DFT results

the reactant-complex minimum on the gas-phase potential energy surface for the silylation NiCl2 + SiHCl3 → Ni(SiCl3)Cl + HCl (triplet) was studied in ωB97X-D3(BJ), where its scissile Ni–Cl bond distance equals 2.12 angstrom, its Mayer bond order of the Ni–Cl bond broken in the reaction equals 0.97, its scissile H–Si bond distance equals 1.46 angstrom, its Mayer bond order of the H–Si bond broken in the reaction equals 0.95, its Ni-Si bond distance (bond that forms during the reaction) equals 3.60 angstrom and its Ni-Si Mayer bond order (bond formed by the reaction) equals 0.00.

the reactant complex of the gas-phase ligand exchange NiCl2 + AlH(CH3)2 → NiHCl + Al(CH3)2Cl (triplet) was studied in ωB97X-D3(BJ), where its scissile Ni–Cl bond distance equals 2.24 angstrom, its Mayer bond order of the Ni–Cl bond broken in the reaction equals 0.64, its scissile Al–H bond distance equals 1.58 angstrom, its Mayer bond order of the Al–H bond broken in the reaction equals 0.95, its Ni-H bond distance (bond that forms during the reaction) equals 3.44 angstrom and its Ni-H Mayer bond order (bond formed by the reaction) equals 0.00.

Within ωB97X-D3(BJ), the reactant complex (RC) of the protolysis NiCl2(g) + CH3CH2OH(g) → Ni(CH3CH2O)Cl(g) + HCl(g) (triplet) is found to have a scissile Ni–Cl bond distance of 2.14 angstrom, a Mayer bond order of the Ni–Cl bond broken in the reaction of 0.96, a scissile H–O bond distance of 0.97 angstrom, a Mayer bond order of the H–O bond broken in the reaction of 0.94, a Ni-O bond distance (bond that forms during the reaction) of 2.02 angstrom and a Ni-O Mayer bond order (bond formed by the reaction) of 0.37.